Q: What does a mean-field microkinetic model on optB88-vdW//rev-vdW-DF2 (worse than guessing on published processes) give for thermal (plasma-free) ALD of W on W(110), WCl6 + CH3OH chemistry (doses: 10 Pa for 2 s then 100 Pa for 10 s, with 5 s purges) (remark: this model missed its lab check; saturation is unsure, as dense layers rebuild the surface; no growth of W; that may be false, as this functional puts deposition too far uphill)?
A: The net W growth per cycle at 300 °C is 0.00 atoms/nm².